{"compound": "Mg3HgN2O", "space_group": "P4/mmm, tetragonal", "method": "HSE06", "calculated electronic band gap [eV]": 0.32}
{"compound": "CaAg2S4", "space_group": "I41/a, tetragonal", "method": "r2SCANh", "calculated smallest direct gap [eV]": 0.483}
{"compound": "FeNi2Au", "space_group": "R-3m, rhombohedral", "system": "-1.5% biaxial strain in the (0001) plane", "method": "r²SCAN", "average volume per atom [Å3/atom]": 12.9}
{"compound": "ordered Ta3Ga0.5Al0.5", "space_group": "P-6m2, hexagonal", "method": "v2-sregTM", "density of electronic states g(E) within roughly 0.2 eV on either side of the Fermi level [states/eV per atom]": 1.345}
{"compound": "MnNi6Mg", "space_group": "P-6m2", "method": "GGA-PBEsol", "net spin moment [μB per atom]": 0.70}
{"compound": "Ni2Ru7", "space_group": "Immm, orthorhombic", "method": "r²SCAN", "density of electronic states g(E) within roughly 0.2 eV on either side of the Fermi level [states/eV per atom]": 1.131}
{"compound": "K3AlF6", "space_group": "R-3", "method": "PBEsol+D3(BJ)", "electron effective mass m* [m_0]": 0.54}
{"compound": "Sb2CuTe4", "space_group": "P3m1, trigonal", "method": "r²SCAN", "density of electronic states g(E) within roughly 0.2 eV on either side of the Fermi level [states/eV per atom]": 0.436}